Computed values

Ga dangling bond (backed by two As and one O) with Si in place of the Ga near the interface of Al2O3 on cation-terminated In0.5Ga0.5As(001), depth 0.4 Å in In0.5Ga0.5As from interface 1, upper cation-terminated In0.5Ga0.5As(001)/Al2O3 interface
functional: HSE06 hybrid DFT
remark: one site in one model; the defect moves or rebonds away from this site; this method missed its lab check
transition level above valence band of In0.5Ga0.5As (+2/+1): 0.10 eV
transition level above valence band of In0.5Ga0.5As (+1/0): 0.28 eV